DFT results

According to r2SCAN meta-GGA, Co$_{2}$FeTi$_{3}$ (space group P-3m1) has a density of states at the Fermi energy of 0.48 per eV per atom.
According to r2SCAN meta-GGA, Pt$_{3}$Se$_{2}$ (space group R32) has a volume per atom of 18.8 A^3/atom.
At the HSE06 hybrid DFT level, MoVSr$_{2}$O$_{6}$ (space group Cmme) shows a maximum absolute site-projected moment within Mo spheres of 0.90 Bohr magnetons and a maximum absolute site-projected moment within V spheres of 0.87 Bohr magnetons.
At the r2SCAN meta-GGA level, K4Cd2PbSn (space group Amm2) shows a mean atoms-in-molecules (AIM) basin volume for K of 26.6 Å³, a mean atoms-in-molecules (AIM) basin volume for Cd of 41.0 Å³, a mean atoms-in-molecules (AIM) basin volume for Pb of 59.5 Å³ and a mean atoms-in-molecules (AIM) basin volume for Sn of 58.6 Å³.
At the r2SCAN meta-GGA level, SnAuEu (space group Imm2) shows a max. atomic-sphere spin moment m$_{s}$ of 6.85 Bohr magnetons.
At the r2SCAN meta-GGA level, AuY$_{4}$S$_{3}$ (space group Cmmm) shows a density of states at the Fermi level with spin-orbit coupling of 0.54 per eV per atom.
According to r2SCAN meta-GGA, Sc2Ga3Sn3 (space group Pmmm) has a ΔH$_{f}$ of -0.33 eV per atom.
At the r²SCAN+rVV10 level, HfY$_{2}$Rb$_{2}$Se$_{6}$ (space group C2/m) shows a b-axis hole effective mass of 0.45 m₀, a hole effective mass along the a axis of 0.49 m₀ and a m$_{h}$* (⊥ ab plane) of 13 m₀.